Simulation summary

1. bare copper(111), reaction [C4H9S]* + Ru(acac)2(CO)2 → acac* + [C4H9S]Ru(acac)(CO)2 (Ru(acac)2(CO)2 = bis(acetylacetonato)dicarbonylruthenium) at a full inhibitor layer of butanethiol (bound by BuSH → C4H9S* + ½ H2; 6.1 per nm²), 1.48 nm² cell, gas at 10 Pa: transition-state theory on rev-vdW-DF2//r2SCAN+rVV10 (remark: not checked against measurements; a structure isn't fully relaxed; a surface atom is drawn up, over an unknown barrier; an inhibitor lifts off the surface, over an unknown barrier; from a constrained structure, not a true saddle; with estimated vibrations) log10 of the first-order rate constant for reaction of the adsorbed species, in s⁻¹, at 250 °C -25.6
2. amorphous HfO2 with 6.7 OH per nm², reaction O-[C4H12NSi]* + MoCl5 → O-MoCl4* + [C4H12NSi]Cl at a full inhibitor layer of bis(dimethylamino)dimethylsilane (bound by SiMe2(NMe2)2 + H* → SiC4H12N* + C2H7N; 1.7 per nm²), less one molecule per cell,, 1.19 nm² cell, gas at 10 Pa: transition-state theory on HSE06-D3(BJ)//r2SCAN+rVV10 (remark: not checked against measurements; its electronic state is in doubt; one patch of a glass that a learned potential made; with estimated vibrations) log10 of the first-order rate constant for reaction of the adsorbed species, in s⁻¹, at 400 °C 6.7
3. clean (100) surface of TiN, reaction Ru(cymene)(chd) → Ru(cymene)* + chd* (Ru(cymene)(chd) = (1,3-cyclohexadiene)(p-cymene)ruthenium) at a full inhibitor layer of acetic acid (bound by AcOH → C2H3O2* + ½ H2; 5.6 per nm²), 1.78 nm² cell, gas at 10 Pa: transition-state theory on rev-vdW-DF2//r2SCAN+rVV10 (remark: not checked against measurements; a surface atom is drawn up, over an unknown barrier; from a constrained structure, not a true saddle; its electronic state is in doubt; the inhibitors move aside, over an unknown barrier; with estimated vibrations) log10 of the first-order rate constant for reaction of the adsorbed species, in s⁻¹, at 250 °C -53.4
4. a-SiO2 with a surface OH coverage of 4.1 per nm², reaction O-H* + Ru(tmm)(CO)3 → O-Ru(CO)3(tmm·H)* (Ru(tmm)(CO)3 = tricarbonyl(trimethylenemethane)ruthenium) at a full inhibitor layer of phenylphosphonic acid (bound by PhPO3H2 + OH* → PC6H6O3* + H2O; 3.4 per nm²), less one molecule per cell,, 1.45 nm² cell, gas at 10 Pa: transition-state theory on ωB97M-V//r2SCAN+rVV10 (remark: not checked against measurements; one patch of a glass that a learned potential made; the slab has a lower form; with estimated vibrations) log10 of the first-order rate constant for reaction of the adsorbed species, in s⁻¹, at 250 °C -2.3
5. bare W(110), reaction Mo(cht)(CO)3 → C10H7MoO3* + H* (by C-H scission; Mo(cht)(CO)3 = tricarbonyl(cycloheptatriene)molybdenum) at a full inhibitor layer of butylphosphonic acid (bound by BuPO3H2 → PC4H10O3* + ½ H2; 5.4 per nm²), 1.48 nm² cell, gas at 10 Pa: transition-state theory on r2SCAN+rVV10 (remark: not checked against measurements; a surface atom is drawn up, over an unknown barrier; from a constrained structure, not a true saddle; the inhibitors move aside, over an unknown barrier; with estimated vibrations) log10 of the first-order rate constant for reaction of the adsorbed species, in s⁻¹, at 250 °C -81.9
6. bare ruthenium(0001), reaction Si(OH)(OtBu)3 → Si(OH)(OtBu)2* + OtBu* (Si(OH)(OtBu)3 = tris(tert-butoxy)(hydroxy)silane) at a full inhibitor layer of butanethiol (bound by BuSH → C4H9S* + ½ H2; 5.7 per nm²), 1.57 nm² cell, gas at 10 Pa: transition-state theory on optB88-vdW//r2SCAN+rVV10 (remark: not checked against measurements; a surface atom is drawn up, over an unknown barrier; from a constrained structure, not a true saddle; with estimated vibrations) log10 of the first-order rate constant for reaction of the adsorbed species, in s⁻¹, at 250 °C -55.9